First-principles data

Formula; Space group; System; Method; Remark; Surface energy γ [J/m^2]
Nb3Ru4Cu(1 0 0) surface; I4/mmm, no. 139; 6.6 Å thick; hybrid DFT (HSE06); doubtful: it includes the strain energy of another functional's geometry; 2.8